DFT results

* isolated system of one neutral arsenic atom and one neutral molybdenum atom, lowest electronic state found, spin-unrestricted: scalar-relativistic r2SCAN 2M_S at R = 0.7 Å 1, 2M_S at R = 0.8 Å 1, 2M_S at R = 0.9 Å 1, 2M_S at R = 1 Å 1, 2M_S at R = 1.1 Å 1, 2M_S at R = 1.2 Å 1